First-principles data

HgTe$_3$Zn$_2$(010) surface [Cc] by r2SCAN+rVV10 (remark: on (010), S next to Zn, H to Te) → H$_2$S dissociation barrier starting from the gas-phase molecule at the DFT level used 0.36 eV, ΔE‡(H$_2$S* dissociation, this run's XC functional) 1.04 eV, transition state energy E$_{TS}$ of H$_2$S cleavage (this trial's XC functional) 0.36 eV, dissociative adsorption energy of H$_2$S (adjacent fragments) with the functional used in this run 0.09 eV